- Cs₂MgCdBr₆ (space group Fm-3m): DFT (PBEsol) volume 31.7 Å³/atom
- BaSi₄O₉ (space group C2), constrained to the PbSi₄O₉ lattice: evGW@r²SCAN calculated band gap 8.07 eV